According to HSE06 hybrid DFT, Pd incorporated on the Ti sublattice in rutile (titania) (charge +1, spin 1/2, about C1 symmetry, nucleus: Ti with 6 O at 1.82 to 2.19 Å, 2.19 Å from the atom with the most spin) (remark: hardly checked against measurements for such a metal; a lower, rearranged state exists) has an A$_{iso}$(⁴⁷Ti) of 2.20 MHz and an axial component of the ⁴⁷Ti hyperfine tensor, (A∥ − a$_{iso}$)/2 of -0.11 MHz.
According to r2SCAN on HSE06 geometries, Au incorporated on the Ti sublattice in antiferrodistortive strontium titanium oxide (charge -2, spin 1/2, about C1 symmetry, nucleus: Ti with 6 O at 1.82 to 2.07 Å, 3.9 Å from the atom with the most spin) (remark: hardly checked against measurements for such a metal; this charge is never the stable one; some of the distortion may be the host's own; in a test radical the isotropic part was over 25% off the all-electron value) has an A$_{iso}$(⁴⁷Ti) of -6.71 MHz and an axial component of the ⁴⁷Ti hyperfine tensor, (A∥ − a$_{iso}$)/2 of -1.34 MHz.